Calculated properties

aqueous [Au(NO3)2(H2O)2]⁺, square planar, singlet, ligand bound by 2 O; ligand, in any protonation state: nitrate | ωB97M-V/SMD//B3LYP-D4 with no outer waters | intrinsic atomic orbital charge on Au 1.55 e | mean intrinsic atomic orbital charge per NO3 ligand -0.55 e | mean intrinsic atomic orbital charge per water ligand 0.28 e | intrinsic atomic orbital charge on the most positive H 0.474 e
hexagonal La2O3, Ge_{La}–Ge_{La} pair, charge +1, spin 1/2, about C1 symmetry | HSE06 hybrid DFT (remark: this charge is never the stable one) | net spin on all the Ge atoms 0.49 electrons | net spin on all the La atoms 0.03 electrons | net spin on all the O atoms 0.48 electrons
amorphous InGaZnO4 with a low mass density of 4.75 g cm⁻³, O atom (neighbours In at 2.01 Å (which has 5 O), In at 2.09 Å (6 O), In at 2.11 Å (6 O)), defect-free, quenched sample 6, 1 eV broadening, energy scale calibrated to ZnO's measured peak | r2SCAN with half a core hole (remark: such values missed their lab check; a learned potential made the glass) | onset of the O K-edge absorption (where the cross-section reaches 0.25 Mb) 531.49 eV | centroid of the O K-edge absorption (over 528 to 548 eV) 538.35 eV | peak energy of the O K-edge absorption (1st of 2 peaks) 533.8 eV | peak energy of the O K-edge absorption (2nd of 2 peaks) 538.9 eV
V_N near the Si3N4/GaN(1-100) interface, 4.4 Å into the GaN from interface 2, at a site bonded to 4 Ga | r2SCAN meta-GGA (remark: one site in one model; the same calculation in HSE06 missed its lab check) | transition level above valence band of GaN (+1/0) 2.34 eV